First-principles data

Calculations on chromium on the aluminum site in AlN (charge +1, spin 1, about C3v symmetry, nucleus: N with 1 Cr at 1.89 Å and 3 Al at 1.93 Å, 1.89 Å from the atom with the most spin) with r2SCAN on HSE06 geometries (remark: in a test radical the isotropic part was over 25% off the all-electron value) yield an isotropic ¹⁴N hyperfine coupling a of -2.23 MHz and an axial ¹⁴N hyperfine coupling b (A∥ = a + 2b) of -0.99 MHz. Calculations on O on N's site next to a vacancy of N in wurtzite GaN (P63mc) (charge +1, spin 1/2, about Cs symmetry, nucleus: N with 4 Ga at 1.93 to 1.97 Å, 3.61 Å from the atom with the most spin, mean of 2 alike) with DD-PBE0 on HSE06 geometries yield an isotropic ¹⁴N hyperfine coupling a of 13.2 MHz, an axial ¹⁴N hyperfine coupling b (A∥ = a + 2b) of 1.09 MHz, a quadrupole coupling eQVzz/h of ¹⁴N of -0.45 MHz and a net spin on the atom (in its Voronoi cell) of 0.025 electrons.